CH3C(C)CHC(CH)CH3(a) → CH3C(CH)CHC(C)CH2(a) + H(a) on the Ru(10-15) facet was studied in rev-vdW-DF2, where its r(C···H) of the scissile bond in the transition structure equals 1.42 Å, its magnitude of the imaginary frequency at the transition state in the rigid-slab approximation equals 798 cm⁻¹, its net adsorbate charge at the transition state from Bader analysis equals -1.20 e and its ΔE_ZPE‡ for the forward reaction equals -0.09 eV.
Within rev-vdW-DF2, CH3NH2(a) → CH2NH2(a) + H(a) on the Mo(111) facet is found to have a r(C···H) of the scissile bond in the transition structure of 1.50 Å, a magnitude of the imaginary frequency at the transition state in the rigid-slab approximation of 871 cm⁻¹, a net adsorbate charge at the transition state from Bader analysis of -0.17 e and a ΔE_ZPE‡ for the forward reaction of -0.18 eV.